Calculated properties

compound; symmetry; theory; ΔE_f [eV atom⁻¹]
trigonal Ta3N2; P31m; r2SCAN meta-GGA; -1.11
tetragonal Cu4IrO4; I4/mmm; r2SCAN meta-GGA; -0.41
monoclinic Y2GeTe4; C2; r2SCAN+rVV10; -1.18
hexagonal SrLuYO4; P-6; r2SCAN meta-GGA; -3.58
rhombohedral ZnAl2SnO6; R3; r2SCAN+rVV10; -2.55
HfTi3O5; P21; r2SCAN+U; -2.96
tetragonal Co2PdBi; P4/nmm; r2SCAN+rVV10; 0.17
VCr2Cu; Cmme; r2SCAN meta-GGA; 0.02
Ti2VGa; Fm-3m; r2SCAN meta-GGA; -0.29
tetragonal LiLu(NO3)4; I-4; HSE06 hybrid DFT; -0.92
monoclinic CoSiTe4; P21; r2SCAN+rVV10; -0.01
cubic NiInGe; F-43m; r2SCAN meta-GGA; -0.13